Mo₄S₃Se₂Te₃ (#8); LDA (remark: doubtful: it includes the strain energy of another functional's geometry); ΔEf -0.69 eV per atom
W2MoSi6 (Fmmm); r2SCAN; ΔEf -0.36 eV per atom
Hf₅Zr₃C₂N₆ (#6); PET-OMAD-S (machine-learned potential); ΔEf -1.75 eV per atom
Sc2ZnSnO6 (R3); r2SCAN (remark: doubtful: it includes the strain energy of another functional's geometry); ΔEf -2.80 eV per atom